PBEsol run on perovskite CaZrO3, stress-free, space group Pnma, pseudocubic axes a ≤ b ≤ c (remark: not checked against measurements) finished: average M–X–M angle between connected octahedra = 144.8 °, largest cell-angle deviation Δθ_max from 90° = 2.0 °
LDA run on AgTaO3 perovskite, stress-free, space group R-3c, pseudocubic axes a ≤ b ≤ c (remark: not checked against measurements) finished: average M–X–M angle between connected octahedra = 156.4 °, largest cell-angle deviation Δθ_max from 90° = 1.3 °
LDA run on perovskite YScO3, stress-free, space group Pnma, pseudocubic axes a ≤ b ≤ c (remark: not checked against measurements) finished: average M–X–M angle between connected octahedra = 139.7 °, largest cell-angle deviation Δθ_max from 90° = 3.1 °
r²SCAN+rVV10 run on Ca-substituted perovskite SrTiO3 (4 Ca on Sr sites per 8 formula units), one quasi-random cell, (110) film at 0% biaxial strain, space group Pm, pseudocubic axes a ≤ b (remark: not checked against measurements; the perovskite cell's tilts and polarity may come from its cation order; for one orientation of the dopants) finished: average M–X–M angle between connected octahedra = 161.1 °, largest cell-angle deviation Δθ_max from 90° = 0.1 °
PBEsol run on Ruddlesden–Popper (RP) compound Ca2TiO4, stress-free, space group Pbca, the ideal Ruddlesden-Popper cell's axes a ≤ b (remark: not checked against measurements) finished: average M–X–M angle between connected octahedra = 157.0 °, largest cell-angle deviation Δθ_max from 90° = 0.1 °
r²SCAN+rVV10 run on Ruddlesden–Popper (RP) compound Sr4Zr3O10, stress-free, space group P21/c, the ideal Ruddlesden-Popper cell's axes a ≤ b (remark: not checked against measurements; the Ruddlesden-Popper cell can't hold tilts that may lower it) finished: average M–X–M angle between connected octahedra = 157.0 °, largest cell-angle deviation Δθ_max from 90° = 0.3 °
r²SCAN+rVV10 run on Ca-substituted perovskite SrTiO3 (2 Ca on Sr sites per 8 formula units), one quasi-random cell, stress-free, space group Pmm2, pseudocubic axes a ≤ b ≤ c (remark: not checked against measurements; the perovskite cell's tilts and polarity may come from its cation order) finished: average M–X–M angle between connected octahedra = 165.7 °
LDA run on Ruddlesden–Popper (RP) compound Ca3Ti2O7, stress-free, space group Cmc21, the ideal Ruddlesden-Popper cell's axes a ≤ b (remark: not checked against measurements) finished: average M–X–M angle between connected octahedra = 154.8 °, largest cell-angle deviation Δθ_max from 90° = 0.7 °
LDA run on Ruddlesden-Popper Sr3Hf2O7, stress-free, space group Cmc21, the ideal Ruddlesden-Popper cell's axes a ≤ b (remark: not checked against measurements) finished: average M–X–M angle between connected octahedra = 157.3 °
PBEsol run on perovskite CaTiO3 with 1 Mg for Ti and 2 La for Ca in 8 formula units, lowest arrangement found, stress-free, space group P1, pseudocubic axes a ≤ b ≤ c (remark: not checked against measurements; the perovskite cell's tilts and polarity may come from its cation order) finished: average M–X–M angle between connected octahedra = 154.2 °, largest cell-angle deviation Δθ_max from 90° = 0.8 °
LDA run on AgNbO3 perovskite, stress-free, space group P21/c, pseudocubic axes a ≤ b ≤ c (remark: not checked against measurements) finished: average M–X–M angle between connected octahedra = 155.4 °, largest cell-angle deviation Δθ_max from 90° = 1.6 °
LDA run on PbSnO3 perovskite, stress-free, space group R3c, pseudocubic axes a ≤ b ≤ c (remark: not checked against measurements) finished: average M–X–M angle between connected octahedra = 159.6 °, largest cell-angle deviation Δθ_max from 90° = 0.2 °